Calculated properties

formula  space group  case  method  remark  result
W2SnS4Se2  P1  -  optB86b-vdW  -  calculated maximum gap around the Fermi energy 0.385 eV; calculated gap between the highest occupied and lowest unoccupied levels 0.385 eV
YSc5AlN7  Cm  -  r2SCAN  -  a-axis length 13.93 Å; lattice constant b 3.186 Å; lattice constant c 7.821 Å
Zr2AlSi2  P-1  -  HSE06  -  electronic density of states near the Fermi level (within about 0.4 eV) 0.374 states/eV per atom
Al3PAsSb  P1  Ge substituting for Al (site 6 of 6), 1 out of 24  HSE06+SOC  doubtful: the cells may be in different spin or electronic states, so their differences needn't come from the stated change  calculated maximum gap around the Fermi energy 0.965 eV
Mg3Zr  P4/mmm  -  rSCAN  -  electronic density of states near the Fermi level (within about 0.4 eV) 0.582 states/eV per atom
NbRuCoAg  Pmmm  -  PBEsol  -  electronic density of states near the Fermi level (within about 0.4 eV) 0.709 states/eV per atom; Hill shear modulus 107.8 GPa; E_VRH 279.1 GPa; maximum atom-resolved spin moment 0.788 μB; νH 0.295
In2Ga3As4Sb  Cm  neutral Cu interstitial, 30-atom cell  r2SCAN  -  maximum host-atom displacement 0.078 Å
Pt6Pd5Ga  Immm  (001) surface, 17.5 Å slab  LDA  -  electron work function 5.5 eV